Computed values

BN (F-43m), Mg on B's site next to interstitial H, charge +1, spin 1/2, about Cs symmetry, nucleus: B with 4 N at 1.52 to 1.57 Å, 1.52 Å from the atom with the most spin; HSE (remark: probably depends on the cell's size); C_Q(¹¹B) 0.32 MHz; EFG asymmetry parameter η 0.68; local spin population from Voronoi analysis -0.005 electrons; PAW-sphere s spin population of the atom -0.003 electrons; p-projected spin magnetization within the atom's PAW sphere -0.006 electrons